DFT results

crystal; symmetry; case; functional; remark; result
GaInZnO₄; R3m; tin-for-gallium substitution, modeled as ordered, q = +1 defects at 1E20/cm³, 300 K, single-mode relaxation-time approximation, no phonon scattering by electrons or holes; HSE06 (partly with r2SCAN force constants) + T-matrix and Boltzmann transport; "the same calculation in r2SCAN missed its lab check on dopants that give free carriers; the defect's scattering is probably a little low; the real, disordered material conducts heat much less well"; "frequency below which phonons carry 50% of the heat 1.7 THz; cutoff phonon mean free path for 50% accumulation of κ_lat 180 nm"
amorphous In-Ga-Zn oxide (In:Ga:Zn = 5:1:6); -; "O atom (bonded to 1 In and 2 Zn; 2.02 Å from the defect) at interstitial H (charge +1; as a hydroxyl; nearest metals Zn at 2.5 Å, Zn at 2.6 Å, In at 2.6 Å, In at 2.6 Å and In at 2.8 Å)"; LAK on r2SCAN geometries; "such values missed their lab check; a learned potential made the glass"; ¹⁷O quadrupolar coupling constant C_Q 3.56 MHz
(110)-oriented silicon with hydrogen surface termination outside the reaction site; -; "band of the Ge-Si stretch of SiH3 bonded to Ge (mixed with the motion of the slab's own bonds; one mode per cell) at the reacting site before the step SiH3* → SiH* + H2(g) (at two bonded surface atoms (Ge-SiH3 and Ge-H)), cell area 1.3 nm²"; DFT-PBEsol; -; mean bond length ⟨r⟩ of the stretching bonds 2.391 Å
hydrogenated amorphous silicon carbonitride (SiCN:H) with 39% H (modelled as Si36N22C28H54); -; reaction Si-H + CH3OH → Si-OCH3 + H2 of one molecule with one Si-H bond, at one 1.49 Å bond picked as typical, with the attacked Si bonded to 1 H, 2 N and 1 C, and the leaving H to 1 Si; r2SCAN on r2SCAN+rVV10 geometries; "barely checked against measurements; the glass is a bond-switching model; probably about 0.2 eV too low, to judge by coupled cluster on molecules"; "reaction barrier measured from the free molecule and the empty glass 1.80 eV; activation energy Ea from the lowest-energy pre-reaction state at the bond 2.02 eV"
bare W(110) surface; -; "reaction Mo(CO)6 → Mo(CO)5* + CO* at a full inhibitor layer of hexanethiol (bound by HexSH → C6H13S* + ½ H2; 6.1 per nm²), 1.48 nm² supercell"; optB88-vdW//r2SCAN+rVV10; "not checked against measurements; other bonds change too; the inhibitors move aside, over an unknown barrier; the top may be a constrained point on the way into the layer"; "apparent activation energy relative to the separated reactants 3.21 eV; transition-state energy difference between the inhibited and uninhibited surfaces (inhibited − uninhibited, each at its best site) 7.71 eV"
the reaction 2 [Al(N(CH3)2)3]2(g) + TiI4(g) → TiAl2(s) + 2 Al(N(CH3)2)I2(g) + 10 CH3NCH2(g) + 5 H2(g); -; -; RPBE//rev-vdW-DF2; this method missed its lab check, putting depositions too far uphill; "reaction energy (electronic) 12.56 eV; reaction free energy at 200 °C with each gas at 1 bar 0.03 eV; reaction free energy at 300 °C with each gas at 1 bar -2.18 eV; reaction free energy at 400 °C with each gas at 1 bar -4.39 eV"
the reaction MoO2I2* + H* → MoO2I* + HI* on Mo(110); -; -; RPBE//rev-vdW-DF2; "this method puts whole depositions too far uphill; a bond is so stretched that an adsorbate may be little more than its pieces"; reaction energy relative to isolated adsorbed species, without coadsorbate interactions 1.98 eV
amorphous Al2O3 with 7.2 OH per nm²; -; reaction CF3COOH → O2CCF3* + H*, 1.11 nm² cell, gas at 10 Pa; transition-state theory on HSE06-D3(BJ)//r2SCAN+rVV10; "r2SCAN+rVV10 missed its lab check on sticking probabilities; one patch of a glass that a learned potential made; other bonds change too; the product can fall back, so it assumes a further step that takes 1 s; the product is barely a minimum; the slab has a lower form; with estimated vibrations"; "lg(r_net / s⁻¹) per site, competing pathways excluded, T = 150 °C -1.5; lg(r_net / s⁻¹) per site, competing pathways excluded, T = 250 °C -3.2; lg(r_net / s⁻¹) per site, competing pathways excluded, T = 350 °C -5.0; lg(r_net / s⁻¹) per site, competing pathways excluded, T = 450 °C -6.3"